Calculations on a cadmium dopant on a gold site (11-fold site) in hexagonal Au$_{2}$Zn$_{3}$Sn$_{2}$ (space group #194) (site fraction 1/12) with HSE06 hybrid DFT yield a density of states N(E) averaged over approximately E$_{F}$ ± 0.4 eV of 0.291 states/eV per atom.
With r2SCAN+D3(BJ), we obtain for a neutral yttrium monovacancy in orthorhombic YSc$_{4}$AlN$_{6}$ (space group #25) (48-atom supercell, referenced to the pure elements) a defect formation energy of 8.99 eV.
With r2SCAN+SOC, we obtain for Pt7Sn3 (space group C2/m) a volume of 16.9 A^3/atom.
Calculations on neutral helium in an interstitial position in orthorhombic Zr$_{4}$PN$_{2}$ (space group #63) (28-atom supercell, referenced to the pure elements) with r2SCAN+rVV10 (remark: doubtful: it includes the strain energy of another functional's geometry) yield a defect formation energy of 2.81 eV.
With r2SCAN meta-GGA, we obtain for a cobalt dopant on a tantalum site in A15 Ta$_{3}$Au (site fraction 1/24) an energy of substitution of 0.61 eV.
With DFT (PBEsol), we obtain for monoclinic Tl$_{2}$CuAsO$_{4}$ (space group #4) a lattice parameter a of 6.195 Å, a b-axis lattice constant of 5.239 Å and a lattice parameter c of 8.539 Å.
With HISS+SOC, we obtain for monoclinic Sn$_{2}$GeTe$_{2}$Se$_{2}$ (space group #12) a density of states N(E) averaged over approximately E$_{F}$ ± 0.4 eV of 0.300 states/eV per atom and an E$_{mix}$ (ref. Sn$_{2}$GeTe$_{4}$ and Sn$_{2}$GeSe$_{4}$, both C2/m) of 23.31 meV atom⁻¹.
With r2SCAN meta-GGA, we obtain for a thallium dopant on an aluminum site (4-fold site) in tetragonal Sr$_{2}$Ag$_{4}$ZnAl$_{3}$ (space group #115) (site fraction 1/12) an energy of substitution of 0.20 eV.
With DFT (PBEsol), we obtain for a neutral tellurium-on-indium antisite defect in rhombohedral In$_{2}$TeSe (space group #166) (periodic cell with 28 atoms) a density of states N(E) averaged over approximately E$_{F}$ ± 0.4 eV of 0.452 states/eV per atom.
Calculations on the (11-20) surface of CeTi2O6 (space group P-31m) (5.1 Å film) with HSE12 yield a conduction band minimum below the vacuum level of 4.07 eV.
Calculations on an aluminum dopant on a copper site in triclinic CuPbF$_{6}$ (space group #2) (site fraction 1/4) with r2SCAN+rVV10 yield an energy of substitution of -7.82 eV.
With DFT (PBEsol), we obtain for a neutral gold-on-silver antisite defect (6-fold site) in monoclinic Ag$_{3}$AuS$_{2}$ (space group #15) (24-atom supercell, referenced to the pure elements) a defect formation energy of 0.23 eV.
Calculations on tetragonal InBi$_{3}$Te$_{4}$ (space group #139) with r2SCAN meta-GGA yield an E$_{form}$ of -0.16 eV atom⁻¹.
Calculations on trigonal AuAg(10$\bar{1}$1) surface (space group #164) (film thickness 9.6 Å) with DFT (PBEsol) yield a calculated bandgap energy of 0.00 eV.
With r2SCAN meta-GGA, we obtain for monoclinic Ba$_{2}$Pt$_{2}$In(010) surface (space group #15) (film thickness 6.2 Å) a calculated bandgap energy of 0.00 eV.
With optPBE-vdW, we obtain for tetragonal Co$_{4}$Ga (space group #87) an E$_{form}$ of -0.05 eV atom⁻¹.